formula; space group; theory; volume [Å3/atom]
In4Rb4Po3Te; Cm; PET-MAD-S 1.6 (machine-learned potential); 41.0